Calculated properties

amorphous SiO2 with a surface F coverage of 4.1 nm⁻², etch step (*O)SiF3 + HF(g) + HF(g) → *OH + HF(g) + SiF4(g) (HF breaking the last Si-O back bond, with a second HF as the proton's relay; once the site has reacted with 1 HF), at the Si that starts bonded to F at 1.56, F at 1.57, F at 1.57 and O at 1.61 Å, whose 1.61 Å bond breaks, 1.45 nm² cell
functional: r2SCAN+rVV10
remark: one patch of a glass that a learned potential made; one site of one small amorphous model; the surface is metastable, as it has a lower form
lower bound for the imaginary wavenumber at the transition state: 653 cm^-1